an NbOI2-type monolayer of TiOI2 (relaxed from a polar start) was studied in r²SCAN (remark: not checked against measurements), where its valence band edge referenced to the upper vacuum level equals -5.577 eV and its CBM vs. vacuum (top surface) equals -5.048 eV.
Within optB86b-vdW, an antiparallel bilayer of CdI2-type ZnCl2 on PtS2 in AbC BaC stacking (sites lettered from the bottom, anions in capitals, strained to a common lattice) (remark: not checked against measurements) is found to have a valence band edge referenced to the upper vacuum level of -6.360 eV and a CBM vs. vacuum (top surface) of -4.607 eV.
Within PBEsol with spin-orbit coupling, an α-In<sub>2</sub>Se<sub>3</sub>-type single layer of AlInSe<sub>2</sub>Te whose five atomic planes run Se, Al, Te, In, Se from the bottom up (polar form = fourfold metal below, reversed form = fourfold metal above, evaluated at the polar form's lattice) (remark: not checked against measurements; the polar form is unstable) is found to have a valence band edge E<sub>v</sub> at the zone centre relative to the vacuum above the top surface of -4.482 eV and a Γ-valley conduction band edge E<sub>c</sub> relative to the vacuum level on the upper side of -4.147 eV.
Within rev-vdW-DF2, a bilayer of α-In2Se3-type In2S3 (fourfold side down) on α-In2Se3-type In2S3 (fourfold side up) in AcBbA BcCaB stacking (under a vertical pressure of 4 GPa, sites lettered from the bottom, anions in capitals) (remark: not checked against measurements; a layer's own planes slip at some shifts, so it may keep its form only by symmetry) is found to have a valence band edge referenced to the upper vacuum level of -7.222 eV and a CBM vs. vacuum (top surface) of -6.297 eV.
Within rev-vdW-DF2 with spin-orbit coupling, a GaSe-type In<sub>2</sub>SeTe homobilayer with Se-terminated inner faces and Te-terminated outer faces in AbbA BaaB stacking, In pairs in the middle of each layer (stacking order: bottom → top, anions: uppercase) (remark: not checked against measurements) is found to have a valence band edge E<sub>v</sub> at the zone centre relative to the vacuum above the top surface of -5.187 eV, a layer 1 character of the valence-band maximum (bottom layer = 1) of 50 %, a layer 2 character of the valence-band maximum (bottom layer = 1) of 50 %, a Γ-valley conduction band edge E<sub>c</sub> relative to the vacuum level on the upper side of -4.547 eV, a wavefunction weight on layer 1 from the bottom at the conduction band edge E<sub>c</sub> of 50 % and a wavefunction weight on layer 2 from the bottom at the conduction band edge E<sub>c</sub> of 50 %.
Within PBEsol, a sheet of NbOI<sub>2</sub>-type TaOBrI, Br side up and I side down (structure relaxed starting from a polar configuration) (remark: not checked against measurements; it has no polar well) is found to have a valence band edge referenced to the upper vacuum level of -5.433 eV and a CBM vs. vacuum (top surface) of -4.571 eV.
a bilayer of HfSSe (S-Hf-Se from the bottom) on ZrS<sub>2</sub> in AbC AcB stacking (stacking listed bottom to top, anions in uppercase, layers strained to a common in-plane lattice constant) was studied in rev-vdW-DF2 (remark: not checked against measurements), where its valence band edge referenced to the upper vacuum level equals -5.896 eV and its CBM vs. vacuum (top surface) equals -5.436 eV.
an α-In<sub>2</sub>Se<sub>3</sub>-type single layer of AlGaS<sub>2</sub>Se whose five atomic planes run S, Al, Se, Ga, S from the bottom up (relaxed from polar initial positions, fourfold metal on the lower side, sixfold on the upper) was studied in PBEsol (remark: not checked against measurements; another form is lower than the polar one), where its valence band edge referenced to the upper vacuum level equals -6.133 eV and its CBM vs. vacuum (top surface) equals -5.212 eV.